{"formula": "Br1 N1 V1", "case": "2D sheet", "xc": "RPBE", "largest atomic spin magnetic moment [μ_B]": 1.369}